DFT results

formula & case & functional & remark & distance from O to its nearest bonded H neighbour [angstrom] & maximum O–H bond length [angstrom] & d_O-Hf [angstrom] & H-to-acceptor separation in the shortest hydrogen bond donated to oxygen [angstrom] \\
\hline
non-crystalline HfO$_2$ carrying 6.7 OH per nm² of surface & surface O atom (bonded to 2 H and Hf; donating 2 H bonds to O; 2.9 Å below the adsorbate-free surface's top heavy atom) beside reacted BuPO3H2 (split into C4H10O3P (on Hf) and H (on O)), coverage 0.42 per nm² & r2SCAN+rVV10 & one small patch, and a learned potential made the glass; other products may be lower & 0.98 & 0.99 & 2.28 & 1.67 \\